{"formula": "1L MoS₂ with 2.9 Cl_S substitutions per nm²", "case": "recoil ejection of MoCl from the surface, kick along the outward surface normal applied to MoCl as a unit, bridging ligands included, 4 Mo-S, 1 Mo-Cl and 2 Cl-Mo surface bonds, Mo 1.90 Å beneath the topmost atom, 1.40 nm² supercell, T = 0 K", "xc": "r2SCAN molecular dynamics", "remark": "not checked against measurements; it probably has to squeeze past another atom; the threshold for a recoil of one of its atoms alone could be quite different", "threshold energy for recoil ejection of Mo in the form of MoClS [eV]": 14.4}
{"formula": "the reaction Rh(CH2CHCH2)(CO)2* → Rh(CH2CHCH)(CO)2* + H* on Rh(111) precovered with 7.9 O per nm²", "case": "1.01 nm² cell", "xc": "harmonic transition-state theory on rev-vdW-DF2", "remark": "this method missed its lab check on clean surfaces' barriers; the layer rearranges into a higher form than its reference, and a lower one may exist; the barrier may be too high, as the path starts above the reactants' lowest state; the search may have missed a lower arrangement of the layer; may be too fast, as any rise to the separated fragments isn't counted", "log10 of the rate constant of the forward reaction in s⁻¹ at 200 °C": -2.5, "log10 of the rate constant of the forward reaction in s⁻¹ at 300 °C": 0.3, "log10 of the rate constant of the forward reaction in s⁻¹ at 400 °C": 2.2}
{"formula": "amorphous indium gallium zinc oxide with an atomic ratio of In:Ga:Zn = 10:1:1", "case": "O atom (bonded to 3 In; 3.02 Å from the defect) at interstitial H (charge +1; as a hydroxyl; nearest metals Zn at 2.5 Å, In at 2.8 Å, In at 2.9 Å, In at 2.9 Å and In at 3.0 Å)", "xc": "r²SCAN", "remark": "such values missed their lab check; a learned potential made the glass", "¹⁷O quadrupole coupling constant (C_Q) [MHz]": 3.48, "ηQ": 0.38}
{"formula": "TiSi2", "sg": "Cmcm", "case": "Cr migration by the vacancy mechanism, on Ti's site, paired with a vacancy of Ti, axes a < c < b", "xc": "r²SCAN", "remark": "not checked against measurements; an upper bound; activation energies built on it missed their lab check", "diffusion barrier along [001] [eV]": 4.84, "upper-bound migration barrier for diffusion in the (010) plane [eV]": 5.29, "upper bound on the migration barrier for three-dimensional diffusion [eV]": 6.44, "highest saddle-point energy for solute jumps, relative to the most stable solute–vacancy pair [eV]": 3.12}
{"formula": "CaTiO₃ (perovskite, 8 f.u. cell, 1 Bi in place of Ca, 1 Sc in place of Ti)", "case": "SG P1, 1 SQS cell, unstressed", "xc": "r2SCAN+rVV10", "remark": "not checked against measurements", "fraction of O character at the top of the valence band": 0.80, "fraction of Bi character at the top of the valence band": 0.16, "relative contribution of Ti orbitals to the CB edge": 0.94}
{"formula": "bare monoclinic ZrO2(-111)", "case": "etch step ClF3(g) → ClF2 (on 1 O) + F (on 1 Zr) (ClF3 breaking its Cl-F bond), 1.33 nm² cell", "xc": "r2SCAN+rVV10", "remark": "other bonds change too; so low a frequency is only rough", "transition-state imaginary frequency ν‡ (lower limit) [cm^-1]": 30}
{"formula": "diamond cubic Si", "sg": "Fd-3m", "case": "Ga on Si's site next to Se on Si's site, net spin 0 μB at charge +1 and 1 μB at charge 0", "xc": "HSE06", "remark": "such values missed their lab check", "emission bandwidth at 0 K for electron capture by a center of charge +1 [eV]": 0.06, "emission linewidth at 0 K for hole capture by the 0 charge state [eV]": 0.07}
{"formula": "the reaction CH3NCCH2* → CH2CNCH2* + H* on Al/Cu-terminated η2-CuAl(001) (axes b < c < a)", "xc": "optB88-vdW//rev-vdW-DF2", "remark": "the same calculation in rev-vdW-DF2 missed its lab check; the barrier may be too low, as DFT didn't follow the whole path", "activation barrier relative to the adsorbed reactant [eV]": 1.55, "transition-state energy relative to the gas-phase reactant [eV]": -1.36}
{"formula": "diamond (C)", "case": "complex of a substitutional oxygen impurity and a substitutional sulfur impurity, Q = +1, S = 1/2, point group ~Cs", "xc": "PBEsol on HSE06 geometries", "sum of C atomic spin populations [electrons]": 0.88, "sum of O atomic spin populations [electrons]": 0.09, "sum of S atomic spin populations [electrons]": 0.03}
{"formula": "wurtzite ZnO", "sg": "P63mc", "case": "Os on Zn's site, charge +1, spin 3/2, about Cs symmetry, nucleus: O with 3 Zn at 2.00 to 2.03 Å and 1 Os at 2.09 Å, 2.09 Å from the atom with the most spin", "xc": "r2SCAN on HSE06 geometries", "remark": "the ground state is unsure; in a test radical the isotropic part was over 25% off the all-electron value", "isotropic ¹⁷O hyperfine constant A_iso [MHz]": -2.27, "axial component of the ¹⁷O hyperfine tensor, (A∥ − A_iso)/2 [MHz]": -2.46}
{"formula": "shorted capacitor of tetragonal (P42/nmc) HfO2 (100) between O-ended RuO2(100) electrodes", "case": "8 cation planes thick, clamped to the polar phase's lattice, pseudocubic indices, fourfold axis in the plane along the polar phase's long axis, rutile RuO2 strained to fit the film, abrupt single-domain model", "xc": "LDA on r2SCAN+rVV10 geometries", "remark": "not checked against measurements; the film's middle turned polar; an electrode reconstructed; an energy is sensitive to spin; an electrode reconstructed in the reference capacitor", "total energy of the capacitor minus that of its polar-film counterpart [meV per formula unit]": -44}
{"formula": "AlI₃ on the Al/Ir-terminated (110) surface of IrAl at an initial F coverage of 9.8 atoms nm⁻²", "case": "supercell area of 1.02 nm²", "xc": "rev-vdW-DF2", "remark": "the surface itself rearranges; the layer rearranges into a higher form than its reference, and a lower one may exist; an adsorbate has partly split; it may split as it lands; a ligand has nearly left the adsorbed molecule; the layer has a lower arrangement that the search missed; the search may have missed a lower arrangement of the layer; may include a further rebuilding of the surface", "shortest Al–Ir bond length between adsorbate and surface [Å]": 2.70, "minimum Al-Al bond length between adsorbate and surface [Å]": 2.81, "shortest I–Ir bond length between adsorbate and surface [Å]": 2.80, "shortest I–Al bond length between adsorbate and surface [Å]": 2.95, "longest Al-I bond length in the adsorbate [Å]": 3.07}